{"compound": "SrRhGeSi₂", "space_group": "#107", "method": "DFT-r2SCAN", "phonon-limited basal-plane resistivity at 300 K [uOhm cm]": 38.75, "phonon contribution to the c-axis resistivity at 300 K [uOhm cm]": 33.72, "dimensionless electron–phonon coupling λ_el-ph": 0.581, "average distance an electron travels between collisions at 300 K [nm]": 5.728}
{"compound": "CaAg₂Si₂", "space_group": "#139", "method": "DFT-PBEsol", "phonon-limited basal-plane resistivity at 300 K [uOhm cm]": 9.884, "phonon contribution to the c-axis resistivity at 300 K [uOhm cm]": 6.306, "dimensionless electron–phonon coupling λ_el-ph": 0.226, "average distance an electron travels between collisions at 300 K [nm]": 18.07}
{"compound": "TiZn₃", "space_group": "#194", "method": "DFT-r2SCAN", "phonon-limited basal-plane resistivity at 300 K [uOhm cm]": 28.70, "phonon contribution to the c-axis resistivity at 300 K [uOhm cm]": 28.80, "dimensionless electron–phonon coupling λ_el-ph": 0.430, "average distance an electron travels between collisions at 300 K [nm]": 6.900}
{"compound": "PdCd", "space_group": "P4/mmm", "method": "DFT-r2SCAN", "phonon-limited basal-plane resistivity at 300 K [uOhm cm]": 4.322, "phonon contribution to the c-axis resistivity at 300 K [uOhm cm]": 2.244, "dimensionless electron–phonon coupling λ_el-ph": 0.140, "average distance an electron travels between collisions at 300 K [nm]": 37.80}
{"compound": "CaPdAgGa", "space_group": "#160", "system": "lattice fixed to that of CaPdCuGa", "method": "DFT-PBEsol", "phonon-limited basal-plane resistivity at 300 K [uOhm cm]": 20.04, "phonon contribution to the c-axis resistivity at 300 K [uOhm cm]": 81.74, "dimensionless electron–phonon coupling λ_el-ph": 1.023, "average distance an electron travels between collisions at 300 K [nm]": 3.806}
{"compound": "HfTaNbC3", "space_group": "P-3m1", "method": "DFT-r2SCAN", "phonon-limited basal-plane resistivity at 300 K [uOhm cm]": 28.05, "phonon contribution to the c-axis resistivity at 300 K [uOhm cm]": 29.62, "dimensionless electron–phonon coupling λ_el-ph": 0.727, "average distance an electron travels between collisions at 300 K [nm]": 4.292}
{"compound": "PtAg₃", "space_group": "#123", "method": "DFT-r2SCAN", "phonon-limited basal-plane resistivity at 300 K [uOhm cm]": 3.281, "phonon contribution to the c-axis resistivity at 300 K [uOhm cm]": 3.942, "dimensionless electron–phonon coupling λ_el-ph": 0.184, "average distance an electron travels between collisions at 300 K [nm]": 31.21}
{"compound": "Sc2TeSe", "space_group": "P-6m2", "system": "+4.5% uniaxial strain along [0001]", "method": "DFT-r2SCAN", "phonon-limited basal-plane resistivity at 300 K [uOhm cm]": 60.49, "phonon contribution to the c-axis resistivity at 300 K [uOhm cm]": 48.78, "dimensionless electron–phonon coupling λ_el-ph": 0.375, "average distance an electron travels between collisions at 300 K [nm]": 3.857}